Calculated properties

Formula; Symmetry; Method; Main component V_zz of the EFG tensor at Co [×10²¹ V/m²]; Asymmetry parameter η of the Co EFG tensor; Absolute value of eQV_zz/h at the cobalt nucleus [MHz]; Co NQR frequency ν_NQR (highest line) [MHz]
Mn3Fe9Co; P1; DFT-r2SCAN; 2.01; 0.29; 20.4; 4.33